DFT results

When the transition state of the gas-phase protolysis TaH3Cp2 + HCl → TaH2Cp2Cl + H2 (on the singlet potential energy surface) is calculated with ωB97X-D3(BJ), the distance between the Ta and H atoms of the bond being broken is 2.51 Å, the Mayer bond index of the breaking Ta···H bond is 0.15, the distance between the H and Cl atoms of the bond being broken is 2.28 Å, the Mayer bond index of the breaking H···Cl bond is 0.03, the Ta-Cl distance (forming bond) is 3.06 Å and the Mayer bond order of the forming Ta-Cl bond is 0.49.